Computed values

According to GGA-PBEsol, a neutral Ag vacancy defect (site 2 of 2) in RhPd12Ag3 [P4/mmm, tetragonal] (32-atom cell, from the pure elements) has a formation enthalpy of 1.62 eV.

At the GGA-PBEsol level, a neutral Ba vacancy defect (next to 2 Pt and 1 Rh) in Ba8RhPt3 [R-3m, rhombohedral] (24-atom cell, from the pure elements) shows a formation enthalpy of 2.69 eV.

According to PET-OMat-S (machine-learned potential), a neutral Rh-on-Al antisite in Hf3Rh2PdAl3 [P31m] (27-atom cell, from the pure elements) has a formation enthalpy of 0.21 eV.

According to SevenNet-0+D3(BJ) (machine-learned potential), a neutral Se vacancy defect (site 1 of 2) in ordered WS0.5SeTe0.5 [P3m1, trigonal] (24-atom cell, from the pure elements) has a formation enthalpy of 2.95 eV.

At the OFR2 level, a neutral Mg-on-Ni antisite defect in Mg2Ni3Si [R-3m, rhombohedral] (24-atom cell, from the pure elements) (remark: doubtful: it includes the strain energy of another functional's geometry) shows a formation enthalpy of 1.58 eV.

According to LDA, a neutral Mo interstitial in molybdenum monoarsenide [P3m1, trigonal] (36-atom cell, As-rich) (remark: doubtful: it includes the strain energy of another functional's geometry) has a formation enthalpy of 5.86 eV.

At the r²SCAN level, a neutral Al vacancy defect in Ca3ZnAl3Sn2 [P31m, trigonal] (27-atom cell, from the pure elements) (remark: doubtful: it includes the strain energy of another functional's geometry) shows a formation enthalpy of 0.84 eV.

According to r²SCAN, a neutral S vacancy (site 6 of 7) in Cd5Zn3S7Se [P3m1] (48-atom cell, from the pure elements) has a formation enthalpy of 2.77 eV.

At the mBEEF level, a neutral Zr vacancy defect in ordered Hf0.5Zr0.5Zn2 [F-43m, cubic] (24-atom cell, from the pure elements) (remark: doubtful: it includes the strain energy of another functional's geometry) shows a formation enthalpy of 1.67 eV.

At the optB88-vdW level, a neutral Ca vacancy defect in Ca2PdAl3 [R-3m, rhombohedral] (24-atom cell, from the pure elements) shows a formation enthalpy of 1.81 eV.

According to optPBE-vdW, a neutral Ir vacancy defect in NaIrS2 [P-3m1, trigonal] (36-atom cell, from the pure elements) has a formation enthalpy of 1.96 eV.

At the r2SCAN+rVV10 level, a neutral Mo-on-Se antisite defect (site 2 of 3) in ordered MoSe1.5Te0.5 [P3m1, trigonal] (24-atom cell, from the pure elements) shows a formation enthalpy of 5.06 eV.

According to HSE, a neutral O vacancy defect (3-fold site) in aluminium phosphate [Cmcm, orthorhombic] (48-atom cell, from the pure elements) (remark: doubtful: it includes the strain energy of another functional's geometry) has a formation enthalpy of 5.57 eV.

At the r²SCAN level, a neutral In vacancy defect (10-fold site) in Pd11Au4In9 [Cmmm, orthorhombic] (48-atom cell, from the pure elements) shows a formation enthalpy of 1.07 eV.

At the r²SCAN level, a neutral interstitial H atom in TaCrGaC [P-6m2, hexagonal] (32-atom cell, from the pure elements) shows a formation enthalpy of 0.46 eV.

According to HSE, a neutral As vacancy defect (site 1 of 4) in ordered Ga0.125Al0.875As0.5Sb0.5 [R3m, rhombohedral] (48-atom cell, from the pure elements) (remark: doubtful: it includes the strain energy of another functional's geometry) has a formation enthalpy of 4.63 eV.

At the WC level, a neutral Hf vacancy defect (10-fold site) in a sheet of Hf3Se2 (20-atom cell, Hf-rich) (remark: doubtful: it includes the strain energy of another functional's geometry) shows a formation enthalpy of 3.74 eV.

At the HSE level, a neutral Mg vacancy defect in ordered Mg0.25Hg0.75Te [Pmn21, orthorhombic] (32-atom cell, from the pure elements) (remark: doubtful: it includes the strain energy of another functional's geometry) shows a formation enthalpy of 3.80 eV.

At the HSE level, a neutral Y vacancy defect in Y2CrMnO6 [P21/c, monoclinic] (40-atom cell, from the pure elements) (remark: not the ground state; doubtful: it includes the strain energy of another functional's geometry) shows a formation enthalpy of 10.59 eV.

At the HSE level, a neutral Ba vacancy (next to 12 Ag and 6 Au) in Ba2Au5Ag5 [Pmmm] (24-atom cell, from the pure elements) (remark: doubtful: it includes the strain energy of another functional's geometry) shows a formation enthalpy of 2.72 eV.

According to GGA-PBEsol, a neutral Zr vacancy (14-fold site) in Zr6IrTe2 [P31m] (27-atom cell, from the pure elements) has a formation enthalpy of 2.65 eV.

According to rMS-RPBEl, a neutral Sn interstitial in Mg4In4Sn [I4/mmm, tetragonal] (27-atom cell, from the pure elements) (remark: doubtful: it includes the strain energy of another functional's geometry) has a formation enthalpy of 2.48 eV.

According to r2SCAN+D3(BJ), a neutral Bi-on-Te antisite defect (site 3 of 8) in Bi2Sb4SeTe8 [P3m1, trigonal] (45-atom cell, from the pure elements) has a formation enthalpy of 1.25 eV.

According to GGA-PBEsol, a neutral Zn-on-Au antisite defect in Au4Zn3In [P4/mmm, tetragonal] (32-atom cell, from the pure elements) has a formation enthalpy of 0.43 eV.

At the r²SCAN level, a neutral As-on-Ni antisite defect (4-fold site) in La2PdNi3As4 [P-4m2, tetragonal] (30-atom cell, from the pure elements) shows a formation enthalpy of 0.97 eV.

At the GGA-PBEsol level, a neutral Sr-on-Ba antisite in BaSrTe2 [P4/mmm] (32-atom cell, from the pure elements) shows a formation enthalpy of 0.05 eV.

According to HSE, a neutral Ta-on-Ir antisite (next to 12 Ir) in TaIr7 [Fm-3m] (32-atom cell, Ta-rich) (remark: doubtful: it includes the strain energy of another functional's geometry) has a formation enthalpy of -3.53 eV.

According to GGA-PBEsol, a neutral Bi vacancy defect (site 1 of 2) in NaRuBi2O6 [R3, rhombohedral] (30-atom cell, from the pure elements) has a formation enthalpy of 3.94 eV.

At the LDA level, a neutral Al vacancy (site 2 of 4) in Al7P6As [Imm2] (28-atom cell, from the pure elements) (remark: doubtful: it includes the strain energy of another functional's geometry) shows a formation enthalpy of 5.22 eV.

At the HSE level, a neutral Au vacancy defect in NiAu3As8 [R-3, rhombohedral] (24-atom cell, from the pure elements) (remark: doubtful: it includes the strain energy of another functional's geometry) shows a formation enthalpy of 1.39 eV.

At the MACE-MPA-0 (machine-learned potential) level, a neutral Al-on-Ni antisite defect in NbMoNi2Al4 [P-4m2, tetragonal] (32-atom cell, from the pure elements) shows a formation enthalpy of -0.61 eV.

At the r2SCAN-L level, a neutral S interstitial in TaSn4S7Se3 [P3m1] (45-atom cell, from the pure elements) (remark: doubtful: it includes the strain energy of another functional's geometry) shows a formation enthalpy of 1.66 eV.